Simulation summary

Calculations on a neutral Pd-on-Ag antisite in PtPdAgAl [P4mm] (32-atom cell, from the pure elements) with r2SCAN yield a formation energy of 0.04 eV.
Calculations on a neutral O vacancy (next to 2 Nb and 1 Zr) in monoclinic NbZrNO$_{3}$ [#4] (24-atom host supercell, chemical potentials taken from the elemental phases) with PBEsol yield a formation energy of 5.50 eV.
With rVV10, we obtain for a neutral S antisite on the Se site (site 3 of 3) in triclinic Pt$_{5}$S$_{4}$Se$_{3}$Te$_{3}$ [#1] (30-atom host supercell, chemical potentials taken from the elemental phases) a formation energy of -0.13 eV.
With r²SCAN+D3(BJ)-ATM, we obtain for a neutral Bi antisite on the Al site (site 2 of 2) in rhombohedral Al$_{2}$BiLaO$_{6}$ [#146] (40-atom host supercell, chemical potentials taken from the elemental phases) a formation energy of 9.95 eV.
With r2SCAN, we obtain for neutral B at an interstitial site in trigonal Al$_{3}$Zn$_{2}$ [#164] (35-atom supercell, Al-rich conditions) a formation energy of 0.59 eV.
Calculations on a neutral Ga vacancy (site 1 of 3) in hexagonal Ga$_{3}$Ba$_{2}$Si [#187] (24-atom host supercell, chemical potentials taken from the elemental phases) with PBEsol (remark: doubtful) yield a formation energy of 1.51 eV.
With HSE06, we obtain for a neutral C interstitial in tetragonal KBC$_{4}$N$_{4}$ [#88] (40-atom host supercell, chemical potentials taken from the elemental phases) (remark: doubtful: it includes the strain energy of another functional's geometry) a formation energy of 2.64 eV.
With SOGGA, we obtain for a neutral W vacancy (next to 2 S and 4 Se) in monoclinic W$_{3}$TaS$_{5}$Se$_{3}$ [#6] (24-atom host supercell, chemical potentials taken from the elemental phases) (remark: doubtful: it includes the strain energy of another functional's geometry) a formation energy of 4.30 eV.